First-principles data

(cyclopentadienyl)tris(dimethylamido)hafnium adsorbed on a full inhibitor layer of pivalic acid (bound by tBuCOOH → C5H9O2* + ½ H2; 3.4 per nm²) on Cu(111) (clean surface) (1.48 nm² supercell) was studied in r2SCAN+rVV10 (remark: not checked against measurements), where its molecular adsorption energy (negative if bound) equals -0.62 eV.